Relaxed structures from a DFT study of Sn on Al's site in Al7BN8 (Cm)

They can include metastable forms and reference structures, such as a clean host or a free molecule. Learned potentials proposed many of the starting structures, and made any amorphous part.

A periodic cell (Al41B6N48Sn, charge -5), relaxed in r2SCAN with forces of up to 0.32 eV/Å left:
96
Lattice="9.7657 0 0.0055 4.8829 -9.1373 0.0027 -0.0177 0 -10.5579" pbc="T T T"
Al 4.941 -0.021 -10.552
Al 9.858 -3.028 -10.528
N 3.079 -0.024 -10.509
N 5.551 -7.621 -9.729
N 10.27 -7.586 -9.703
Al 12.138 -7.526 -9.748
Al 2.469 -4.576 -9.699
N 5.464 -4.561 -9.651
Al 7.347 -4.559 -9.699
N 5.483 -1.556 -9.663
Al 7.361 -1.577 -9.685
Al 7.421 -7.649 -9.601
N 10.352 -4.582 -9.644
Al 2.481 -1.498 -9.583
N 10.365 -1.495 -9.601
Al 9.915 -7.607 -7.858
N 12.396 -7.285 -7.93
N 2.991 -4.623 -7.878
Al 4.902 -4.61 -7.864
N 7.87 -4.502 -7.876
Al 9.766 -4.512 -7.863
N 7.839 -1.756 -7.858
Al 5.01 -1.533 -7.862
Sn 4.754 -7.865 -7.828
N 7.973 -7.757 -7.76
Al 9.767 -1.461 -7.808
N 3.128 -1.438 -7.775
B 12.093 -6.026 -7.097
N 5.66 -3.088 -7.051
B 7.315 -3.08 -7.087
Al 12.359 -9.131 -7.018
N 5.511 -6.11 -6.955
N 10.447 -6.009 -7.015
Al 2.475 -3.046 -6.953
N 10.388 -3.026 -6.977
N 5.599 -0.017 -6.999
Al 7.383 -6.113 -6.949
B 2.601 -0.101 -6.883
N 1.113 -0.21 -6.83
N 12.689 -6.083 -5.642
N 7.844 -3.072 -5.623
Al 5.041 -3.059 -5.266
N 3.14 -0.021 -5.317
Al 4.798 -6.092 -5.172
N 8.015 -6.064 -5.21
Al 9.893 -6.079 -5.239
N 3.153 -3.09 -5.231
Al 9.716 -3.066 -5.199
Al 0.162 -0.042 -5.218
Al 5.018 -0.009 -5.245
N 8.033 -0.018 -5.205
N 5.548 -7.631 -4.361
N 5.556 -4.57 -4.375
N 10.439 -4.573 -4.354
Al 7.421 -7.589 -4.337
N 10.431 -7.618 -4.344
Al 12.349 -7.518 -4.295
Al 2.581 -4.686 -4.296
Al 7.461 -4.462 -4.282
Al 2.538 -1.584 -4.332
Al 7.476 -1.646 -4.278
N 10.431 -1.56 -4.318
N 5.558 -1.532 -4.345
Al 4.852 -7.59 -2.61
Al 9.868 -7.594 -2.568
Al 4.891 -4.634 -2.633
Al 9.773 -4.496 -2.613
Al 4.989 -1.558 -2.574
Al 9.734 -1.573 -2.585
N 7.943 -7.552 -2.49
N 3.063 -1.605 -2.494
N 12.727 -7.866 -2.389
N 7.89 -4.916 -2.411
N 3.01 -4.229 -2.417
N 7.853 -1.268 -2.373
Al 12.327 -6.042 -1.903
Al 7.448 -3.094 -1.897
N 10.442 -6.042 -1.753
B 12.208 -9.136 -1.662
B 7.34 -6.166 -1.696
N 5.71 -6.137 -1.724
N 5.56 -3.101 -1.745
B 2.464 -2.978 -1.687
N 10.6 -3.003 -1.678
N 0.615 -0.011 -1.741
Al 2.459 -0.011 -1.696
N 5.65 -0.007 -1.71
N 7.876 -6.127 -0.084
Al 9.755 -6.06 -0.052
N 12.884 -6.06 -0.059
N 3.001 -2.998 -0.072
N 12.729 -9.12 -0.035
Al 4.991 -6.092 -0.02
Al 4.896 -3.058 -0.035
N 8.006 -3.067 -0.042
Al 9.748 -0.006 -0.004

A periodic cell (Al41B6N48Sn, charge -4, atomic moments summing to 0.4 μB), relaxed in r2SCAN with forces of up to 0.24 eV/Å left:
96
Lattice="9.7657 0 0.0055 4.8829 -9.1373 0.0027 -0.0177 0 -10.5579" pbc="T T T"
Al 4.955 -0.028 -10.551
Al 9.864 -3.027 -10.517
N 3.091 -0.02 -10.518
Al 12.152 -7.536 -9.754
N 5.565 -7.616 -9.749
N 10.285 -7.589 -9.709
Al 2.476 -4.585 -9.7
Al 7.352 -4.557 -9.665
N 5.483 -1.562 -9.653
Al 7.432 -7.64 -9.618
N 5.471 -4.559 -9.642
N 10.357 -4.586 -9.644
Al 7.36 -1.576 -9.648
Al 2.485 -1.493 -9.586
N 10.37 -1.492 -9.603
Sn 4.77 -7.85 -7.852
Al 9.91 -7.606 -7.867
N 12.415 -7.282 -7.927
N 2.994 -4.624 -7.877
Al 4.903 -4.609 -7.858
Al 9.773 -4.518 -7.864
Al 5.009 -1.535 -7.853
N 7.976 -7.751 -7.779
N 7.873 -4.492 -7.837
N 7.839 -1.765 -7.814
Al 9.766 -1.46 -7.812
N 3.126 -1.435 -7.772
B 12.097 -6.03 -7.094
Al 12.346 -9.116 -7.034
N 5.515 -6.111 -6.956
Al 7.382 -6.129 -6.961
N 10.454 -6.012 -7.016
N 5.668 -3.089 -7.025
B 7.312 -3.077 -7.039
Al 2.479 -3.047 -6.963
N 10.393 -3.029 -6.987
N 5.588 -0.011 -6.999
B 2.585 -0.117 -6.884
N 1.102 -0.213 -6.828
N 12.683 -6.078 -5.629
N 7.856 -3.066 -5.52
Al 5.018 -3.058 -5.259
N 3.125 -0.027 -5.321
Al 4.999 -0.003 -5.251
N 12.919 -9.129 -5.228
Al 4.794 -6.098 -5.186
N 8.014 -6.087 -5.223
Al 9.895 -6.083 -5.244
N 3.138 -3.086 -5.232
Al 9.749 -3.064 -5.232
Al 0.162 -0.039 -5.218
N 5.544 -7.629 -4.361
N 5.537 -4.575 -4.372
N 10.416 -4.564 -4.351
Al 7.416 -7.601 -4.341
N 10.425 -7.62 -4.346
Al 12.341 -7.517 -4.3
Al 2.565 -4.675 -4.301
Al 7.421 -4.542 -4.323
Al 2.524 -1.583 -4.334
Al 7.441 -1.557 -4.329
N 10.408 -1.568 -4.311
N 5.545 -1.528 -4.346
Al 4.854 -7.578 -2.612
Al 9.877 -7.604 -2.569
Al 4.869 -4.635 -2.627
Al 9.823 -4.526 -2.594
Al 4.965 -1.563 -2.575
Al 9.777 -1.539 -2.565
N 7.95 -7.52 -2.496
N 7.913 -4.829 -2.454
N 3.048 -1.598 -2.498
N 12.732 -7.91 -2.405
N 2.991 -4.229 -2.425
N 7.878 -1.355 -2.432
Al 12.339 -6.064 -1.906
Al 7.406 -3.096 -1.792
N 5.508 -9.128 -1.732
Al 7.35 -9.126 -1.694
N 5.731 -6.114 -1.733
B 7.349 -6.124 -1.713
N 10.454 -6.061 -1.747
N 5.543 -3.099 -1.736
B 2.459 -2.981 -1.691
N 10.58 -3.004 -1.683
N 5.662 -0.031 -1.719
B 7.328 -0.04 -1.69
N 7.882 -6.101 -0.103
N 12.898 -6.069 -0.067
N 2.99 -3 -0.08
N 7.845 -0.01 -0.06
Al 5.004 -6.083 -0.024
Al 9.764 -6.064 -0.047
Al 4.883 -3.06 -0.02
N 8.006 -3.063 -0.003
Al 9.749 -0.005 -0.001
